Computed values

Formula	Case	Theory	Remark	Result
clean Ni(111)	ordered monolayer of the thiol C2H6S (R-SH → RS* + ½ H2, R = ethyl), 4.81 molecules per nm², 1 per cell	rev-vdW-DF2	not checked against measurements	reaction energy per molecule (from the uncoated surface and the gas, negative if favourable) -1.75 eV; reaction energy per area (from the uncoated surface and the gas, negative if favourable) -8.4 eV/nm²; work function of the uncoated surface 5.37 eV
SiO₂(101) surface in the α-cristobalite phase with a silanol number of 4.9 OH/nm² (single silanols)	etch step (*O)3Si(OCH3) + HCl(g) → (*O)2SiCl(OCH3) + *OH (HCl breaking the Si-O back bond), 1.63 nm² cell	RPBE//r2SCAN+rVV10	not checked against measurements	adsorption energy before reaction (negative if bound) -0.11 eV; reaction energy (from the separated reactants to the product) 1.24 eV; reaction energy (from the separated reactants to the product, at the best site found) 0.48 eV
hydroxylated wurtzite ZnO(0001), with 5.6 bridging OH per nm², after adsorbing 5.5 HCl per nm²	1.08 nm² cell	r2SCAN+rVV10	a rebuilt layer, which a real surface needn't reach; the polar slab has an unscreened field	shift of the vacuum level from the unmodified surface (against the potential deep in the slab) 2.87 eV
CH3CHCH adsorbed on Si-terminated MnP-type RhSi(011) (axes b < a < c)	-	rev-vdW-DF2	-	net Bader charge on the adsorbate -0.66 e; work function change on adsorption (one adsorbate per 1.58 nm²) -0.24 eV; highest harmonic wavenumber of the adsorbate 3024 cm-1
a-InGaZnO₄	O atom (bonded to 1 In, 1 Ga and 1 Zn; 3.91 Å from the defect) at interstitial H (charge -1; as H on metal; nearest metals In at 1.9 Å, Zn at 2.1 Å, Ga at 2.1 Å, Zn at 2.3 Å and In at 3.1 Å)	HSE06 on r2SCAN geometries	such values missed their lab check; a learned potential made the glass; usually not the lowest form at this charge	quadrupole coupling C_Q of ¹⁷O 5.95 MHz
N(CH3)2 adsorbed on Al-terminated θ-CuAl2(001)	-	rev-vdW-DF2	this method missed its lab check	formation energy (against CH4(g), NH3(g) and H2(g)) 0.85 eV
non-crystalline TiO₂ with 4.1 surface OH groups per square nanometer	reaction [C5H5N]H* + Hf(NMe2)4 → [C5H5N]Hf(NMe2)3* + HNMe2 (Hf(NMe2)4 = tetrakis(dimethylamido)hafnium) at a full inhibitor layer of pyridine (bound by pyridine + H* → C5H6N*; 1.4 per nm²), less one molecule per cell,, 1.46 nm² cell	optB88-vdW//r2SCAN+rVV10	not checked against measurements; a product has no bond to the surface, and might desorb; one patch of a glass that a learned potential made	reaction energy (from the separated reactants to the adsorbed products) -1.77 eV; reaction energy (from the separated reactants to the separated products) -0.74 eV
gaseous NiH(tmeda)Cl	tmeda: tetramethylethylenediamine	PBE0-D3(BJ)//ωB97X-D3(BJ)	a ground state's spin is unsure	energy of the singlet relative to the triplet 8.5 kJ/mol
Si	Zn on a lattice site complexed with Li at an interstitial site, charge -1, atom: Si with 3 Si at 2.34 to 2.37 Å, 1 Zn at 2.40 Å and 1 Li at 2.63 Å, 2.4 Å from the defect	r2SCAN ΔSCF	such values missed their lab check; one k-point can split like atoms by about 0.3 eV; the frozen core may make Si's shifts 10 to 20% too large	core-level Si 2p binding-energy shift (relative to the perfect crystal) -0.84 eV; initial-state part of the Si 2p shift (relative to the perfect crystal) -0.81 eV; final-state (screening) part of the Si 2p shift (relative to the perfect crystal) -0.03 eV
Mo2N (fcc metal with ordered N in half of its octahedral holes)(001) / hcp Ru(0001) junction	listed from the bottom up, matched at 6:17 surface cells, strained by up to 1.8%, each crystal's close-packed rows turned from the last one's by 4°	r2SCAN + Landauer transport	this method missed its lab check on sharp joins of pure metals; an idealized interface; may not be converged	specific resistance 2.07 fΩ m²; mean electron reflection probability (incident from the lower Mo2N) 51.8 %; mean electron reflection probability (incident from the upper Ru) 81.0 %; Landauer conductance per area 0.3213 ×10¹⁵ S/m²
a-InGaZnO (In:Ga:Zn = 2:1:2)	O atom (bonded to 2 In, 1 Ga and 1 Zn; to 2 In and 2 Zn without the defect; 3.59 Å from the defect) at interstitial H (charge +1; as a hydroxyl; nearest metals Ga at 2.3 Å, Zn at 2.4 Å, Ga at 2.5 Å, Ga at 2.9 Å and In at 3.3 Å)	LAK on r2SCAN geometries	such values missed their lab check; a learned potential made the glass; includes a lasting rearrangement of the glass	quadrupole coupling C_Q of ¹⁷O 3.35 MHz
a-Si₃N₄ with 4.3 NH₂/nm² and 4.3 NH/nm²	reaction [C2H3O2]* + Ru(C6H6)(chd) → [C2H3O2]Ru(C6H6)* + chd (Ru(C6H6)(chd) = (benzene)(1,3-cyclohexadiene)ruthenium) at a full inhibitor layer of acetic acid (bound by AcOH + NH2* → C2H3O2* + NH3; 4.3 per nm²), 1.16 nm² cell, gas at 10 Pa	transition-state theory on HSE06-D3(BJ)//r2SCAN+rVV10	not checked against measurements; from a constrained structure, not a true saddle; its edge-sharing tetrahedra may be unusually reactive; one patch of a glass that a learned potential made; the slab has a lower form; the true top may be higher; with estimated vibrations	log10 of the net rate per site in s⁻¹, ignoring competing reactions (150 °C) -34.6; log10 of the net rate per site in s⁻¹, ignoring competing reactions (250 °C) -28.1; log10 of the net rate per site in s⁻¹, ignoring competing reactions (350 °C) -23.7